First-principles data

HSE run on α-quartz silica [P3₂21], Hᵢ–Sn(Si) complex, charge 0, spin 1/2, about C1 symmetry, nucleus: O with 1 Si at 1.61 Å and 1 Sn at 1.95 Å, 1.95 Å from the atom with the most spin finished: isotropic ¹⁷O hyperfine coupling a = -61.4 MHz, axial ¹⁷O hyperfine coupling b (A∥ = a + 2b) = -20.7 MHz, quadrupole coupling eQVzz/h of ¹⁷O = -4.52 MHz, field-gradient asymmetry η = 0.89, net spin on the atom (in its Voronoi cell) = 0.120 electrons, net s spin on the atom (in its PAW sphere) = 0.008 electrons